- Cu2Ge2STe3 (space group R3m): HSE06 hybrid DFT computed band-gap energy 0.0 eV
- Al3W2V (space group P4/mmm): r2SCAN meta-GGA density 9.310 g/cm3, average nearest-neighbour interatomic distance 2.702 Å, cell parameter a 3.306 Å, c 8.151 Å, average first-shell bond length around the Al site 2.839 Å
- Zn4MgS4Se (space group R3m), biaxial ε_∥ = +3%, (0001) plane: r2SCAN meta-GGA strain energy 15.77 meV atom⁻¹, average in-plane stress (tensile positive) 3.888 GPa
- TaAgGe2 (space group P4/nmm): HSE06 hybrid DFT (remark: without LO-TO splitting) highest phonon wavenumber at q = 0 (without LO–TO splitting) 230 1/cm
- Sc2CdO4 (space group Fd-3m): r2SCAN meta-GGA CBM effective mass 0.39 m_e
- Zn3CuBa (space group I4mm): HSE06 hybrid DFT DOS near E_F (about ±0.2 eV) 0.505 states/eV per atom
- In2Au2MgBa (space group P-3m1): r2SCAN+SOC DOS near E_F (about ±0.2 eV) 0.418 states/eV per atom
- Cu2Hg2Ga2TeS5 (space group P1), on the lattice of Cu2Hg2In2TeS5: r2SCAN meta-GGA (remark: without LO-TO splitting) highest phonon wavenumber at q = 0 (without LO–TO splitting) 308 1/cm
- HfAu4Zn (space group P-1): PET-OMat-S (machine-learned potential) mean atomic volume 18 A^3/atom
- ordered Mg0.2Hg0.8O (space group I4/m), constrained to the MgCd4O5 lattice: DFT-LDA DOS near E_F (about ±0.2 eV) 0.255 states/eV per atom
- NbTaSr2F14 (space group Pm), biaxial ε_∥ = -1.5%, (001) plane: r2SCAN meta-GGA computed band-gap energy 5.4 eV
- CdCu2GeS2Te2 (space group Fmm2), constrained to the Cu2CdSnS2Te2 lattice: HSE06 hybrid DFT computed min. direct gap 0.597 eV